{"compound": "the reaction CH3OH* → CH2OH* + H* on Mo(321) precovered with 3.0 (CH3)3CN per nm²", "system": "1.67 nm² cell", "method": "rev-vdW-DF2", "remark": "the layer has a lower arrangement that the search missed; the layer rearranges into a higher form than its reference, and a lower one may exist; the search may have missed a lower arrangement of the layer", "C-H separation at the saddle point for the dissociating bond [angstrom]": 1.50, "transition-state imaginary-mode wavenumber with immobile slab atoms, sign dropped [cm-1]": 1094, "transition-state net Bader charge of the adsorbate [e]": -0.42, "ΔZPE‡ (forward) [eV]": -0.19}
{"compound": "bare Co(0001)", "system": "Si atom (in C5H16NSi2; bonded to N and 2 C, and to Co of the surface) of reacted SiMe3(NHSiMe3) (split into C5H16NSi2 (on Co) and CH3 (on Co)), coverage 0.68 per nm²", "method": "r²SCAN ΔSCF on r²SCAN+rVV10 geometries", "remark": "not checked against measurements; other products may be lower", "core-level Si 2p3/2 binding-energy shift (relative to Si bonded to N and 3 C in gaseous SiMe3(NHSiMe3), after adding the adsorbate-free surface's work function) [eV]": -1.08, "initial-state part of the Si 2p3/2 shift (relative to Si bonded to N and 3 C in gaseous SiMe3(NHSiMe3), after adding the adsorbate-free surface's work function) [eV]": 1.68, "final-state (screening) part of the Si 2p3/2 shift (relative to Si bonded to N and 3 C in gaseous SiMe3(NHSiMe3), after adding the adsorbate-free surface's work function) [eV]": -2.76}
{"compound": "tetragonal SrTiO3", "space_group": "I4/mcm", "system": "Pd on Ti's site, charge -1, spin 1/2, about C1 symmetry, nucleus: O with 1 Ti at 1.93 Å, 1 Pd at 2.00 Å and 4 Sr at 2.65 to 2.83 Å, 2.0 Å from the atom with the most spin", "method": "PBEsol on HSE06 geometries", "remark": "some of the distortion may be the host's own", "isotropic hyperfine parameter a for ¹⁷O [MHz]": -17.8, "anisotropic ¹⁷O hyperfine coupling constant b (A∥ = a + 2b) [MHz]": -4.18, "¹⁷O quadrupole coupling constant [MHz]": -5.62, "Voronoi spin population of the atom [electrons]": 0.024}
{"compound": "a-InGaZnO4 (6.9 OH/nm²)", "system": "band of the antisymmetric C-H stretch of CH3 bonded to C (4 modes per cell) at the reacting site before the step O-SiH2(NEt2)* + H2O → O-SiH2(OH)* + HNEt2 (earlier: SiH2(NEt2)2 binds at O-H and loses NEt2 as HNEt2), A_cell = 1.2 nm²", "method": "rev-vdW-DF2", "remark": "not checked against measurements; one small patch, and a learned potential made the glass", "infrared intensity I⊥ (per cell, field perpendicular to the surface plane) [km/mol]": 37}
{"compound": "hydroxylated β-Ga2O3(010) (5.8 terminal OH/nm², 5.8 bridging OH/nm²)", "system": "reacted HF (split into F (on Ga) and H2O (with OH from the slab, with no bond to the surface)), θ = 0.73 nm⁻²", "method": "r²SCAN on r²SCAN+rVV10 geometries", "remark": "other products may be lower", "vacuum level with the adsorbate relative to that of the adsorbate-free surface [eV]": -0.05}
{"compound": "substitutional Si on the Ru site in amorphous Ru80P20", "system": "sample mean, one value per site", "method": "DFT (r2SCAN)", "remark": "not checked against measurements; a learned potential made the glass; sites were chosen for an easy hop of the host's atom", "impurity–vacancy binding energy with a neighboring V_Ru (positive values mean attraction) [eV]": 0.15, "Em into a neighbouring V_Ru [eV]": 0.68}
{"compound": "HfC", "space_group": "Fm-3m", "system": "Zr migration by the vacancy mechanism, on Hf's site, paired with a vacancy of Hf, rich limits set by the pure elements or spontaneous vacancies, ignoring other compounds", "method": "RPBE on r²SCAN geometries", "remark": "the same calculation in r2SCAN missed its lab check; a lower path may be missing; diffusion in real samples may be far faster", "Q with thermal equilibrium vacancies (Hf-rich limit) [eV]": 12.03, "Q with thermal equilibrium vacancies (C-rich limit) [eV]": 10.91}
{"compound": "Ta4N5", "space_group": "I4/m", "system": "Rh in an interstitial position", "method": "PBEsol on r²SCAN geometries", "remark": "not checked against measurements", "Rh defect formation energy (reference: elemental bulk Rh) [eV]": 2.95}
{"compound": "bare NiSi(010), in the setting Pnma, whose b is the shortest axis", "system": "Cl atom (bonded to Si, and to Ni of the surface) of intact adsorbed SiMe2Cl2, coverage 0.89 per nm²", "method": "RPBE ΔSCF on r²SCAN+rVV10 geometries", "remark": "its lab check passed, but had no case like this; the thin slab distorts; the surface is metastable, as it has a lower form; at best metastable, as a reacted form is lower", "Cl 2p3/2 binding energy (referenced to the Fermi level, calibrated to one measured line) [eV]": 200.38}
{"compound": "orthorhombic GeSe", "system": "Ru in an interstitial position", "method": "DD-RSH-CAM", "remark": "a lower state may be missing; a charge may not be stable; this method missed its lab check on levels", "ZPL energy for hole capture by the 0 charge state [eV]": 0.66, "lattice reorganization energy λ (h⁺ capture, initial q = 0) [eV]": 0.29, "average phonon energy for hole capture in charge state 0 [meV]": 16, "lower bound on the Huang–Rhys factor S for hole capture in charge state 0": 17.8, "classical energy barrier for hole capture by multiphonon emission at charge 0 [eV]": 0.11, "PL band maximum ħω_max for radiative capture of a VBM hole in charge state 0 [eV]": 0.37}
{"compound": "surface-hydroxylated m-HfO2(001) (7.6 OH_br/nm²)", "system": "surface Hf atom (bonded to 6 O, and to Br of the adsorbate; 1.1 Å below the adsorbate-free surface's top heavy atom) beside reacted HBr (split into Br (on Hf) and H (on O)), θ = 0.95 nm⁻²", "method": "HSE06 ΔSCF on r²SCAN+rVV10 geometries", "remark": "its lab check passed, but had no case like this; other products may be lower; less sure for a transition metal in a compound", "Hf 4f7/2 CLS relative to the substrate component [eV]": 0.34}
{"compound": "a-SiO2 (4.1 OH/nm²)", "system": "band of the antisymmetric C-H stretch of CH3 bonded to C (4 modes per cell) at the reacting site before the step O-H* + (O)2Hf(NEtMe)2* → (O)3Hf(NEtMe)* + HNEtMe (earlier: Hf(NEtMe)4 binds at O-H and loses NEtMe as HNEtMe, then the grafted group loses NEtMe as HNEtMe to another O-H), A_cell = 1.5 nm²", "method": "DFT (PBEsol)", "remark": "not checked against measurements; one small patch, and a learned potential made the glass", "infrared intensity I⊥ (per cell, field perpendicular to the surface plane) [km/mol]": 3.8}
{"compound": "w-AlN", "system": "N vacancy defect adjacent to a Zn substitutional on Al, charge -1, spin 1/2, about Cs symmetry, nucleus: Al with 3 N at 1.90 to 1.94 Å, 3.11 Å from the atom with the most spin, mean of 2 alike", "method": "DD-PBE0 on HSE06 geometries", "e²qQ/h of ²⁷Al [MHz]": 6.44, "Voronoi spin population of the atom [electrons]": 0.168}
{"compound": "amorphous 10:1:1 indium-gallium-zinc oxide", "system": "In atom (with a share of the trapped electrons; neighbours O at 2.11, 2.14, 2.26 and 2.27 Å; nearest metal In at 3.11 Å; 1.75 Å from the defect) at an O vacancy with one H 3.1 Å away (charge -1; as H on metal; the missing O was bonded to 4 In; the metals nearest to the vacant site are In at 1.7 Å, In at 1.9 Å, In at 2.2 Å, In at 3.1 Å and In at 3.7 Å)", "method": "LAK ΔSCF on r²SCAN geometries", "remark": "not checked against measurements; a learned potential made the glass; it may ionize in a larger cell; metals trap two of the electrons, and in HSE06 such forms are almost never as stable as charge +1; without the cell's charged background, about 0.2 eV higher per unit of positive charge", "In 3d core-level binding energy shift relative to the In average in the defect-free film [eV]": -0.68}
{"compound": "breaking of the Zr-O bond in a cluster model of ZrO2, Zr(OH)3-OZr(OH)3, on reaction with H3PO4 in the aqueous phase", "system": "etchant at 1 mol/L, no additional explicit waters, path with prior binding of the new group to the metal", "method": "ωB97M-V/C-PCM//B3LYP-D4", "remark": "this method missed its lab check; includes the metal's uptake of water; the metal may hold too few waters; forms with a further bridge, which can be much lower, were left out", "Gibbs energy of I4 with respect to the separated reactants at 25 °C, intact-bond species with a new non-water group on the metal [kJ/mol]": -69.4, "free-energy difference at 25 °C (fifth transition state, with Zr–O cleavage, minus separated reactants) [kJ/mol]": -18.0, "free energy of the product complex with respect to the isolated reactants at 25 °C [kJ/mol]": -14.5}
{"compound": "alpha-GaN", "system": "Ga vacancy defect adjacent to a S substitutional on N, charge -1, spin 1/2, about C1 symmetry, nucleus: N with 3 Ga at 1.93 to 1.94 Å, with the most spin", "method": "DD-PBE0 on HSE06 geometries", "¹⁴N isotropic hyperfine coupling constant [MHz]": 35.1, "¹⁴N anisotropic hyperfine constant b (A∥ = a + 2b) [MHz]": 38.4, "¹⁴N nuclear quadrupole coupling constant [MHz]": 4.03, "Voronoi spin population of the atom [electrons]": 0.834}
{"compound": "step SiH3Cl* → SiH2Cl* + H* on Si-precovered CsCl-type RuSi(110) (Ru/Si termination, 14.4 Si nm⁻²)", "system": "lateral cell area: 0.97 nm²", "method": "r²SCAN+rVV10//rev-vdW-DF2", "remark": "the same calculation in rev-vdW-DF2 missed its lab check on clean surfaces' barriers", "energy barrier for the surface reaction from the adsorbed initial state [eV]": 0.73, "energy of the activated complex relative to the reactant in the gas phase [eV]": 0.41}
{"compound": "the aqueous equilibrium [VO(H2O)5]²⁺ + C6H4O2²⁻ ⇌ [VO(C6H4O2)(H2O)3] + 2 H2O", "system": "ligand, in any protonation state: catecholate", "method": "r²SCAN-D4/SMD//B3LYP-D4 with no outer waters", "remark": "the same calculation in ωB97M-V/SMD missed its lab check; the method's mean absolute error on like measurements is 10.1 log units", "log10 of the stability constant at 25 °C": 41.2}
{"compound": "breaking of the Si-O bond in a cluster model of SiO2, SiF3-OSi(OH)3, on reaction with H3PO4 in the aqueous phase", "system": "associative pathway, 6 additional explicit waters, etchant concentration 1 mol/L", "method": "ωB97M-V/SMD//B3LYP-D4", "remark": "this method missed its lab check", "E_elec(RC) rel. to isolated reactants [kJ/mol]": -56.7, "electronic energy of adduct IM1 with respect to the separated reactants [kJ/mol]": -72.7, "electronic energy of TS2 (Si–O bond formation) relative to separated reactants [kJ/mol]": -57.7, "electronic energy of the adduct intermediate IM2 with respect to the separated reactants [kJ/mol]": -86.4, "electronic energy of the hydrogen-transfer transition state (TS3) referenced to the infinitely separated reactants [kJ/mol]": -64.1, "electronic energy of the third intermediate (an adduct) with respect to the isolated reactants [kJ/mol]": -74.1}
{"compound": "clean α-Al2O3(0001)", "system": "C atom (bonded to 3 H and N; C-N 1.45 Å; one of 8 alike) of intact adsorbed Ta(NMe2)5, θ = 0.73 nm⁻²", "method": "HSE06 ΔSCF on r²SCAN+rVV10 geometries", "remark": "its lab check passed, but had no case like this; partly dissociated, with a bond stretched by over 18%; at best metastable, as a reacted form is lower", "EB(C 1s) (adsorbate-free surface E_vac = 0, calibrated to one experimental line) [eV]": 290.68}
{"compound": "rutile SnO2", "system": "In substitutional on Sn adjacent to an In substitutional on Sn, ground-state configuration in each charge state", "method": "hybrid DFT (HSE06)", "remark": "not checked against measurements", "relaxation volume in charge state 0 [Å^3]": 10.6}
{"compound": "VN", "space_group": "P-6m2", "system": "Ta on V's site", "method": "PBEsol on r²SCAN geometries", "remark": "not checked against measurements", "solution energy of Ta relative to bulk Ta and bulk V [eV]": 0.58}
{"compound": "VSi2", "space_group": "P6222", "system": "He bound to the Si vacancy, helium with 7 Si and 5 V in its coordination shell", "method": "r²SCAN+rVV10 on rescaled r²SCAN geometries", "remark": "not checked against measurements", "binding energy Eb between the vacancy and the He interstitial (zero-point vibrations omitted, positive if binding is favourable) [eV]": 3.24, "trapping energy of interstitial helium at the vacancy (positive if trapping is favourable, including r2SCAN zero-point energy) [eV]": 3.28}
{"compound": "a shorted capacitor of polar (Pca21) Hf0.5Zr0.5O2 (111) between Ru(0001) electrodes", "system": "6 cation planes thick, ordered alloy, hcp Ru strained to fit the film, abrupt single-domain model, polarization counted from cubic fluorite, with Zn in place of all the outermost cations and 1 O removed for each outermost cation at its top interface, at the bottom electrode", "method": "PBEsol on r²SCAN+rVV10 geometries", "remark": "the same calculation in r2SCAN+rVV10 missed its lab check; includes any change in the interface's bonding", "ΔΦB for electrons (P away from electrode − P toward electrode) [eV]": -0.10}